According to ωB97M-V/SMD//B3LYP-D4, H<sub>2</sub>PO<sub>4</sub>⁻-mediated Si–N bond breaking in the Si(NHSiH<sub>3</sub>)(NH<sub>2</sub>)<sub>2</sub>-NH<sub>2</sub> cluster model of silicon nitride in water (3 extra explicit H2O, [etchant] = 1 M, associative pathway) (remark: this method missed its lab check; ωB97M-V's Si-N barriers are far below those from measured etch rates) has a gas-phase electronic component of the free-energy barrier at 25 °C of -21.8 kJ/mol, a ΔΔG‡_solv (continuum model, 25 °C) of -19.1 kJ/mol, a zero-point energy contribution to the Gibbs free energy of activation at 25 °C of 15.4 kJ/mol, a thermal enthalpy part of the Gibbs energy barrier at 25 °C of -1.8 kJ/mol and a −TΔS‡ at 25 °C of 56.3 kJ/mol.
At the r2SCAN with semicore states level, an O atom (bonded to 3 In at 2.06 to 2.16 Å) in amorphous In-Ga-Zn oxide (In:Ga:Zn = 3:1:1) (defect-free, quenched sample 6) (remark: such values missed their lab check; a learned potential made the glass; the sign means little, as η is near 1) shows a C_Q (e²qQ/h) of ¹⁷O of 4.10 MHz.